Within GGA-PBE, Co1 Rb3 Si4 (Pmmn) is found to have a formation energy per atom of 0.1 eV per atom. Co2Te3 (R-3) was studied in PBE+D2, where its formation energy per atom equals -0.1 eV per atom. Within GGA-PBE, rhombohedral indium oxide is found to have a formation energy per atom of -1.6 eV per atom. When it is measured, the formation enthalpy is -925.92 kJ/mol (α, 298 K). Within GGA-PBEsol, Ru1 Se1 Te1 (Pmn21) is found to have a formation energy per atom of -0.4 eV per atom. ordered Mg2Ge0.5Si0.5O4 (P3m1) was studied in MS2 (remark: doubtful: it includes the strain energy of another functional's geometry), where its formation energy per atom equals -2.7 eV per atom. Cu2 Li1 Zn1 (P4/mmm) was studied in GGA-PBE, where its formation energy per atom equals -0.1 eV per atom. Within SevenNet-l3i5 (machine-learned potential), O6 Si1 Ti1 Zn2 (P4/mmm) is found to have a formation energy per atom of -1.8 eV per atom. Within MACE-MPA-0 (machine-learned potential), AlGa3N4 (Pmm2) (remark: doubtful: it includes the strain energy of another functional's geometry) is found to have a formation energy per atom of -0.4 eV per atom. NbCrAlC (P63mc) was studied in LDA (remark: doubtful: it includes the strain energy of another functional's geometry), where its formation energy per atom equals -0.3 eV per atom. Within PET-OMat-S (machine-learned potential), titanium aluminide (R-3m) is found to have a formation energy per atom of -0.2 eV per atom. Experimentally, TiAl (P4/mmm) has a formation enthalpy of -74.5 kJ/mol, or -0.386 eV/atom. Cu1 Na3 O4 V1 (Cmcm) was studied in PBE+U, where its formation energy per atom equals -1.6 eV per atom. Within GGA-PBE, B2NP (P3m1) is found to have a formation energy per atom of -0.2 eV per atom.